Simulation summary

| formula | space group | system | functional | formation energy from the elements [eV atom⁻¹] |
|---|---|---|---|---|
| PtAg3 | P63/mmc | initial space group Cmcm | PET-OMAD-S (machine-learned potential) | 0.20 |
| Sc4NiPt2Pd | R-3m | - | PET-OMat-S (machine-learned potential) | -0.97 |